DFT results

When InTh₄S₃ [Pm3̄m] is calculated with r²SCAN, the G-modulus is 38 GPa and the E is 102 GPa.

We ran r²SCAN on ScTiB₄ [P6/mmm] and found that its G-modulus is 239 GPa and its E is 530 GPa.

When LiMgGa [Pnma] is calculated with r²SCAN, the G-modulus is 25 GPa and the E is 62 GPa.

We ran r²SCAN+rVV10 on Er7Ga2Si6 [Immm] and found that its G-modulus is 71 GPa and its E is 172 GPa.

We ran r²SCAN+rVV10 on Al₂CO [I4̄2d] and found that its G-modulus is 88 GPa and its E is 226 GPa.

We ran r²SCAN on MgCdSb₂ [P2₁2₁2₁] and found that its G-modulus is 21 GPa and its E is 54 GPa.

We ran r²SCAN+U on RbCrVO₃F₃ [P2₁/m] and found that its G-modulus is 30 GPa and its E is 75 GPa.

We ran r²SCAN on TcRh [Pmma] and found that its G-modulus is 178 GPa and its E is 449 GPa.